Simulation summary

[PBE+D3(BJ)] Cl2HfP2Sn (Pm): ρ = 5.451 g/cm^3, mean NN distance = 2.432 Å, lattice parameter a = 5.194 Å, lattice constant b = 3.327 Å, unit cell dimension c = 7.608 Å, β (conventional cell) = 94.86 degrees
[PET-OMAD-S (machine-learned potential)] AlAsCW (P3m1): lowest optical phonon frequency at Γ (imaginary shown as negative) = 82.88 cm⁻¹
[MACE-MPA-0 (machine-learned potential)] FeGeSSe (Pmc21) (remark: not the ground state): θ_D^el = 248.6 K
[DFT-PBEsol] SSe3VW (P3m1), on the lattice of NbWSSe3: DOS within ~0.2 eV of E_F = 0.344 states/eV per atom, spin polarisation near the Fermi level = -49.42 %, maximum atom-resolved spin moment = 0.724 μB
[DFT (LDA)] cubic SrTiO3 (Pm-3m) (remark: doubtful: differences from other cells or methods may come from unequal k-meshes, smearings or other settings): ΔE (vs. Amm2 phase) = 0.12 meV/atom
[DFT-PBE] In2Ag3Sn2 (C2/m), +1.5% shear strain between [100] and [010]: mean NN distance = 2.947 Å, minimum first-shell coordination distance d_min of Ag = 2.928 Å, longest Ag bond length in the first coordination shell = 2.995 Å
[DFT-PBEsol] O9Pb3SnTi2 (P4mm): ρ = 8.418 g/cm^3, mean NN distance = 2.049 Å, lattice parameter a = 3.943 Å, unit cell dimension c = 12.44 Å, mean Sn-site bond distance (CN = 5) = 2.017 Å
[DFT-PBE] Ca3TiCAs2 (P-6m2), at 4 GPa (remark: not the ground state): lattice parameter a = 3.709 Å, unit cell dimension c = 12.78 Å, ρ = 3.597 g/cm^3, mean NN distance = 2.574 Å, minimum first-shell coordination distance d_min of Ca = 2.600 Å, longest Ca bond length in the first coordination shell = 2.906 Å